amorphous In-Ga oxide (In:Ga = 2:1), O atom (bonded to 4 In; 3.90 Å from the defect) at interstitial H (charge +1; as a hydroxyl; nearest metals In at 2.5 Å, In at 2.6 Å, Ga at 2.6 Å, In at 3.0 Å and In at 3.3 Å)
functional: r2SCAN
remark: not checked against measurements; a learned potential made the glass; without the cell's charged background, about 0.2 eV higher per unit of positive charge; with the core hole its sign may differ
initial-state O 1s binding energy relative to the average for oxygen in the defect-free film: 0.74 eV
initial-state contribution to the O 1s binding energy shift, referenced to the same atom with no defect present: 0.05 eV

low-density a-InGaZnO$_4$ model with ρ = 5.24 g·cm⁻³, O atom (bonded to 1 In, 1 Ga and 1 Zn; 3.71 Å from the defect) at an O vacancy with one H 2.3 Å away (charge +1; as H on metal; the missing O was bonded to 1 In, 1 Ga and 1 Zn; the metals nearest to the vacant site are In at 2.1 Å, Zn at 2.4 Å, Ga at 3.3 Å, In at 3.5 Å and Zn at 3.7 Å)
functional: r2SCAN
remark: not checked against measurements; a learned potential made the glass; includes a lasting rearrangement of the glass; without the cell's charged background, about 0.2 eV higher per unit of positive charge; with the core hole its sign may differ
initial-state O 1s binding energy relative to the average for oxygen in the defect-free film: 0.08 eV
initial-state contribution to the O 1s binding energy shift, referenced to the same atom with no defect present: 0.02 eV

amorphous Ga-Zn oxide (Ga:Zn = 5:1), O atom (bonded to 3 Ga; 2.52 Å from the defect) at interstitial H (charge -1; as a hydroxyl; nearest metals Zn at 2.3 Å, Ga at 2.3 Å, Ga at 2.4 Å, Ga at 2.7 Å and Ga at 3.0 Å)
functional: r2SCAN
remark: not checked against measurements; a learned potential made the glass; metals trap two of the electrons; includes a lasting rearrangement of the glass; without the cell's charged background, about 0.2 eV higher per unit of positive charge; with the core hole its sign may differ
initial-state O 1s binding energy relative to the average for oxygen in the defect-free film: -0.08 eV
initial-state contribution to the O 1s binding energy shift, referenced to the same atom with no defect present: 0.05 eV

non-crystalline In–Ga–Zn oxide with [In]:[Ga]:[Zn] = 1:4:1, O atom (bonded to 1 In and 2 Ga; 2.91 Å from the defect) at an O vacancy holding one H (charge +1; as H on metal; the missing O was bonded to 1 In, 2 Ga and 1 Zn; nearest metals Ga at 1.8 Å, In at 2.3 Å, Ga at 2.8 Å, Zn at 2.9 Å and Zn at 3.2 Å)
functional: r2SCAN
remark: not checked against measurements; a learned potential made the glass; without the cell's charged background, about 0.2 eV higher per unit of positive charge; with the core hole its sign may differ
initial-state O 1s binding energy relative to the average for oxygen in the defect-free film: 0.31 eV
initial-state contribution to the O 1s binding energy shift, referenced to the same atom with no defect present: 0.39 eV